Computed values

baddeleyite-type TiO2 [P21/c], -1% biaxial strain in the (010) plane / GGA-PBEsol / maximum first-shell bond length around titanium: 2.151 Å / lattice strain perpendicular to the (010) planes: 0.717 %
HfGe2TiO8 [C2/m], +2% biaxial strain in the (010) plane / r²SCAN / maximum first-shell bond length around titanium: 2.079 Å / lattice strain perpendicular to the (010) planes: -1.134 %
HfTiN2 [Pmmn, orthorhombic], -1.5% biaxial strain in the (001) plane / GGA-PBEsol / maximum first-shell bond length around titanium: 2.196 Å / lattice strain perpendicular to the (001) planes: 1.038 %
WTi2SnS8 [C2/m], -2% uniaxial strain along [001] / GGA-PBE / maximum first-shell bond length around titanium: 2.462 Å / mean lateral strain ε_lat: 0.389 %
HfTi3Si4 [P21/m], -2.25% uniaxial strain along [100] / r²SCAN / maximum first-shell bond length around titanium: 2.808 Å / mean lateral strain ε_lat: 0.548 %
Hf3TiO8 [C222, orthorhombic], +1% biaxial strain in the (001) plane / GGA-PBE / maximum first-shell bond length around titanium: 2.058 Å / lattice strain perpendicular to the (001) planes: -1.185 %
ZrTi3Si3Ge [Pm, monoclinic], +1.2% biaxial strain in the (001) plane / r²SCAN / maximum first-shell bond length around titanium: 2.923 Å / lattice strain perpendicular to the (001) planes: -1.039 %
TiMo [Cmmm, orthorhombic], at 12 GPa / GGA-PBE / maximum first-shell bond length around titanium: 3.113 Å / volume change: -5.882 %
NbWTi2O8 [Immm, orthorhombic], +4.5% uniaxial strain along [100] / r²SCAN / maximum first-shell bond length around titanium: 2.007 Å / mean lateral strain ε_lat: -1.437 %
BaTi2O5 [C2, monoclinic], -3.6% biaxial strain in the (100) plane / GGA-PBEsol / maximum first-shell bond length around titanium: 2.139 Å / lattice strain perpendicular to the (100) planes: 2.764 %
TiIr3O8 [Cmmm, orthorhombic], +2% uniaxial strain along [001] / GGA-PBEsol / maximum first-shell bond length around titanium: 1.972 Å / mean lateral strain ε_lat: -0.763 %
TiSi3O8 [Cmmm, orthorhombic] / GGA-PBEsol / maximum first-shell bond length around titanium: 1.946 Å
TiVGeSi3 [C2, monoclinic], -0.8% uniaxial strain along [001] / GGA-PBE / maximum first-shell bond length around titanium: 2.822 Å / mean lateral strain ε_lat: 0.174 %
TiGeO4 [Cmmm, orthorhombic] / GGA-PBE / maximum first-shell bond length around titanium: 2.014 Å
BaPbTi2O6 [Pmm2, orthorhombic], +1.5% biaxial strain in the (100) plane / GGA-PBE / maximum first-shell bond length around titanium: 2.042 Å / lattice strain perpendicular to the (100) planes: -1.060 %
HfTiSi4 [F222, orthorhombic], at 5 GPa / GGA-PBE / maximum first-shell bond length around titanium: 2.864 Å / volume change: -3.324 %
HfTi3O8 [C222, orthorhombic], +1.5% biaxial strain in the (010) plane / GGA-PBEsol / maximum first-shell bond length around titanium: 2.029 Å / lattice strain perpendicular to the (010) planes: -2.092 %
Ti5Mo2C3N4 [Cm], -1.5% biaxial strain in the (001) plane / GGA-PBEsol / maximum first-shell bond length around titanium: 2.133 Å / lattice strain perpendicular to the (001) planes: 1.101 %
Ti2Sn2S5Te3 [Pm], +1.2% biaxial strain in the (001) plane / PBE+D3(BJ) / maximum first-shell bond length around titanium: 2.488 Å / lattice strain perpendicular to the (001) planes: -0.983 %
NaLaTi2O6 [Amm2] / GGA-PBE / maximum first-shell bond length around titanium: 2.042 Å
CrTi2VC4 [C2/m, monoclinic], +1.6% biaxial strain in the (100) plane / r²SCAN / maximum first-shell bond length around titanium: 2.155 Å / lattice strain perpendicular to the (100) planes: -0.921 %
Ti2Hf3Nb2C7 [Imm2], at 20 GPa / GGA-PBEsol / maximum first-shell bond length around titanium: 2.195 Å / volume change: -6.187 %
TiTaGeSi3 [C222, orthorhombic] / r²SCAN / maximum first-shell bond length around titanium: 3.264 Å
Ti2IrPtSi4 [Pm, monoclinic], -1.5% biaxial strain in the (100) plane / LDA / maximum first-shell bond length around titanium: 3.038 Å / lattice strain perpendicular to the (100) planes: 1.424 %
TiVO4 [Pmmm] / GGA-PBE / maximum first-shell bond length around titanium: 2.010 Å
Ba2SrTi3O9 [Cmmm], -1.5% uniaxial strain along [001] / GGA-PBE / maximum first-shell bond length around titanium: 2.027 Å / mean lateral strain ε_lat: 0.399 %
C54-TiSi2 / GGA-PBEsol / maximum first-shell bond length around titanium: 2.754 Å
HfTi3Si2Ge2 [Pm], -1% uniaxial strain along [100] / GGA-PBEsol / maximum first-shell bond length around titanium: 2.909 Å / mean lateral strain ε_lat: 0.254 %
Nb2TiVO8 [Pmmm] / GGA-PBEsol / maximum first-shell bond length around titanium: 2.028 Å
TiNbGe4 [F222, orthorhombic], at 10 GPa / r²SCAN / maximum first-shell bond length around titanium: 2.874 Å / volume change: -6.232 %
Ba3Ti2O7 [Fmm2], +1% biaxial strain in the (001) plane / GGA-PBEsol / maximum first-shell bond length around titanium: 2.096 Å / lattice strain perpendicular to the (001) planes: -0.440 %
HfZr2TiO8 [C222] / r²SCAN / maximum first-shell bond length around titanium: 2.020 Å